r2SCAN+rVV10 run on CdMg2GeS4 in Cm finished: volume = 18.8 Å³/atom
DFT (PBEsol) run on ZnSnPbS3 in I4mm finished: volume = 22.6 Å³/atom